Simulation summary

With LDA, we obtain for monoclinic Zr₂Hf₃S₉Se in Cm a theoretical band gap Eg of 0.6 eV.
Calculations on monoclinic Se₂S in C2 with HSE06@PBE yield a theoretical band gap Eg of 1.6 eV.
With HSE06, we obtain for the (100) facet of tetragonal LiBGeO₄ in I4̄ (9.0 Å film) a theoretical band gap Eg of 5.2 eV.
With PBEsol, we obtain for the (110) surface of CsTlClBr in P4mm (10.3 Å film) a theoretical band gap Eg of 3.1 eV.